Computed values

Task: estimate the r2SCAN meta-GGA result for Ca$_2$GaN (Cmcm).
Answer: ħω_p (intraband, unscreened) 2.65 eV, smallest principal value of unscreened ħω_p 1.06 eV, lowest plasmon energy ħω_pl 11.23 eV, interband transition threshold 0.35 eV, solar absorptance of an opaque sample 54 % and daylight transmission at 10 nm thickness 44 %